We ran r²SCAN+rVV10 on the reaction SiHCl3(g) → SiHCl2* + Cl* (dissociative adsorption; the two halves go to the two atoms of one dimer) at whichever two nearby dimer atoms give the lowest path (bare Si and bare Si) on 2×1-reconstructed clean Si(001) surface at +3.0% biaxial in-plane strain (periodic surface cell, 2.51 nm²) and found that its transition-state interatomic distance of the Si–Si bond made in the reaction is 3.06 Å, its d(Cl–Si) at the TS (bond formed) is 2.39 Å, its TS bond length of the Si–Cl bond that is cleaved is 2.17 Å and its lower bound on ν‡ (imaginary mode, absolute value) is 82 cm⁻¹.